Simulation summary

| Formula | Space group | Theory | Density of states within about 0.4 eV of the Fermi level [states/eV per atom] |
|---|---|---|---|
| titanium nickel silicide Ti<sub>3</sub>NiSi<sub>8</sub> | Pm-3m | BLYP | 0.666 |